α-Al2O3 (space group R-3c), interstitial Co, in its lowest form at each charge
functional: DD-r²SCAN
remark: the supercell may bias an open shell's anisotropy; not checked against measurements
minimum eigenvalue of the elastic dipole tensor P(q = +1), electron chemical potential at the VBM (positive for a defect that expands the host): 11.2 eV
P2 (principal elastic dipole components ordered P1 ≤ P2 ≤ P3, positive = expansive), q = +1, EF = E_VBM: 11.2 eV
maximum principal elastic dipole, charge +1, EF − E_VBM = 0 (positive for expansion): 27.7 eV

bare (111) face of copper, HfI4 adsorbed on a full inhibitor layer of butanethiol (bound by BuSH → C4H9S* + ½ H2; 6.1 per nm²), less one molecule per cell,, lateral cell area: 1.48 nm²
functional: r²SCAN+rVV10
shortest distance from the molecule's I to an inhibitor's H: 3.13 Å
h(Hf) of the precursor above the uppermost heavy atom of the unperturbed layer: 2.0 Å
net Bader charge on the adsorbed molecule: 0.00 e

orthorhombic NiSi (space group Pnma, no. 62), tin substitutional on silicon
functional: RPBE
remark: not checked against measurements
V_rel: 10.6 Å³
dE_f/dε for biaxial strain in the (001) plane, tension positive: -122 meV/%
∂E_form/∂ε for [100] uniaxial loading with free lateral relaxation, tensile strain positive: -40 meV/%

gaseous Sr(NMe2)2
functional: PBE0-D3(BJ)
total dipole moment: 4.96 D
energy of the highest-lying occupied molecular orbital: -4.64 eV
calculated E_gap (HOMO-LUMO): 3.20 eV
zero point energy: 415.9 kJ/mol
molar entropy under standard conditions of pressure, 298 K: 439 J/(mol K)
harmonic vibrational frequency of the most intense IR band: 2901 cm^-1